Simulation summary

formula, symmetry, case, method, calculated band gap by G0W0 to which the spectrum is moved [eV]
rhombohedral Ba2HfSbO6, R3m, "gap: G0W0, wavelength: 589, thickness: 500", G0W0 from r²SCAN, 3.87